When the gas-phase dissociation Si3Cl8 → Si(SiCl3)Cl2 + SiCl3 (parent molecule: octachlorotrisilane) is calculated with PBE0-D3(BJ)//ωB97X-D3(BJ) (remark: not checked against measurements), the D_0 is 3.10 eV.